CaRh3Sc2 (P4/mmm) / HSE12s / volume 17.5 Å³/atom
S5TeV2Zr (P3m1) / r2SCAN+rVV10 / density of states within about 0.2 eV of the Fermi level 0.204 states/eV per atom / spin polarisation near the Fermi level 46.83 % / largest spin moment on one atom 1.199 μB
Ag2In2S3Se (C2) / SevenNet-0+D3(BJ) (machine-learned potential) / volume 25.1 Å³/atom
GaAl3P3Sb (Cm) / GFN1-xTB (tight binding) (remark: without LO-TO splitting) / top optical phonon 403 cm-1